DFT results

a shorted capacitor of polar (Pca21) Hf0.5Zr0.5O2 (111) between Pt(111) electrodes, 6 cation planes thick, ordered alloy, fcc Pt strained to fit the film, abrupt single-domain model, polarization counted from cubic fluorite, with W in place of all the outermost cations and 1 O added for each outermost cation at its top interface, polarized toward the top interface, at the interface that the polarization points away from by r²SCAN+rVV10 (remark: not checked against measurements; an electrode reconstructed; the film became distorted at an interface) => areal density of contacts from the film's Zr to the electrode's Pt 8.8 per nm², shortest length of contacts from the film's Zr to the electrode's Pt 3.07 Å, mean length of contacts from the film's Zr to the electrode's Pt 3.32 Å